We ran r²SCAN+rVV10 on GeH4 adsorbed on amorphous Al2O3 with 7.2 OH per nm² (1.11 nm² cell) (remark: includes a surface proton's move; one patch of a glass that a learned potential made; the slab has a lower form) and found that its shortest distance from the molecule's Ge to the surface's O is 3.05 angstrom and its net charge of the adsorbed molecule by Bader charge analysis is 0.01 e.